compound & symmetry & system & theory & remark & result \\
\hline
4H-SiC & P63mc & Mg on Si's site next to Si on C's site, on the hexagonal site of Si and the quasi-cubic site of C, net spin 1 μB at charge +1 and 0 μB at charge 0, in a metastable form at charge 0 & DD-r2SCAN & it has rearranged away from the named sites; one charge is never the lowest (negative U); such barriers missed their lab check, and real ones can be far lower & classical barrier for electron capture at charge state +1 (configuration-coordinate diagram) 1.83 eV; Marcus barrier for electron capture in charge state +1 1.42 eV \\
diamond cubic Si & Fd-3m & C on Si's site next to Sb on Si's site, net spin 0 μB at charge +1 and 1 μB at charge 0 & DFT-r2SCAN & the pair isn't bound at some charges; such barriers missed their lab check, and real ones can be far lower & classical hole-capture energy barrier from the crossing of the configuration-coordinate curves, initial charge 0 0.04 eV \\